{"formula": "orthorhombic yttrium nickel carbide (YNiC2)", "sg": "Amm2, orthorhombic", "xc": "HSE06", "remark": "doubtful: it includes the strain energy of another functional's geometry", "E_form [eV atom⁻¹]": -0.44}
{"formula": "trigonal calcium zinc telluride (CaZn5Te6)", "sg": "P3m1, trigonal", "xc": "MACE-MPA-0 (machine-learned potential)", "frequency of the lowest Γ-point optical mode (negative values denote imaginary frequencies) [1/cm]": 10.82}
{"formula": "B20-type manganese monogermanide", "case": "pressurized to 5 GPa", "xc": "CHGNet 0.3.0 (machine-learned potential)", "frequency of the lowest Γ-point optical mode (negative values denote imaginary frequencies) [1/cm]": 98.23}
{"formula": "monoclinic Pt-Co-Pd compound PtCo4Pd", "sg": "P2/m, monoclinic", "xc": "PBEsol+SOC", "magnetization M [μB/atom]": 1.24}
{"formula": "trigonal RbCu3TeSe", "sg": "P3m1, trigonal", "xc": "MACE-MPA-0 (machine-learned potential)", "frequency of the lowest Γ-point optical mode (negative values denote imaginary frequencies) [1/cm]": 45.39}
{"formula": "MgO", "sg": "P63/m", "experimental value": "MgO (Fm-3m): band gap = 7.8 eV (direct)", "xc": "evGW0@PBEsol", "calculated E_g (direct) [eV]": 5.946}
{"formula": "rock-salt indium monoselenide", "case": "under biaxial strain of +2.25% in the (001) plane", "xc": "optB88-vdW", "remark": "doubtful: the k-mesh, or the interpolation on it, may be too coarse", "cell volume per atom [A^3/atom]": 27.0}
{"formula": "SeOF2", "sg": "Pca21", "xc": "r2SCAN+D3(BJ)", "frequency of the lowest Γ-point optical mode (negative values denote imaginary frequencies) [1/cm]": 44.83}